Simulation summary

Within HISS, Rh<sub>4</sub>Au<sub>2</sub>Ni<sub>5</sub> (space group P-1) is found to have a calculated band gap of 0.0 eV.
Within r2SCAN, PtCo<sub>2</sub>CuRuAl<sub>5</sub> (space group Cm) is found to have a d<sub>min</sub>(Al–first shell) of 2.345 Å and a longest center-to-vertex distance in the Al coordination polyhedron of 3.060 Å.
Within HISS, Zr<sub>3</sub>SiAs (space group Cmcm) is found to have an average volume per atom of 21 Å³/atom.
B<sub>6</sub>PAs<sub>3</sub>Sb<sub>2</sub> (space group P3m1) was studied in GAM, where its average volume per atom equals 15 Å³/atom.
CsLi<sub>2</sub>Cl<sub>3</sub> (space group P-4m2) was studied in r2SCAN, where its C<sub>33</sub> equals 28.20 GPa, its C<sub>44</sub> equals 15.78 GPa, its isotropic Poisson ratio (VRH) equals 0.290, its v<sub>L</sub> (polycrystal) equals 3.705 km s⁻¹, its v<sub>t</sub> (polycrystal) equals 2.014 km s⁻¹ and its elastic Debye temperature θ<sub>D</sub> equals 227.8 K.
Zr<sub>3</sub>Hf<sub>5</sub>Si<sub>8</sub> (space group Pm) was studied in r2SCAN, where its average volume per atom equals 17 Å³/atom.
Within MACE-MPA-0 (machine-learned potential), GeSi6C6Sn (space group R3m) is found to have an average volume per atom of 12 Å³/atom.
MgHf<sub>2</sub>C (space group R3m) was studied in r2SCAN, where its E<sub>form</sub> equals -0.6 eV per atom.